Simulation summary

CuK₂NbSe₄ (Fddd, No. 70), conduction electrons by HSE06 with spin–orbit coupling -> thermopower at room temperature for a doping level of 1e+18 cm⁻³ -609 μV/K, thermopower at room temperature for a doping level of 1e+19 cm⁻³ -411 μV/K, thermopower at room temperature for a doping level of 1e+20 cm⁻³ -217 μV/K, thermopower at room temperature for a doping level of 1e+21 cm⁻³ -60 μV/K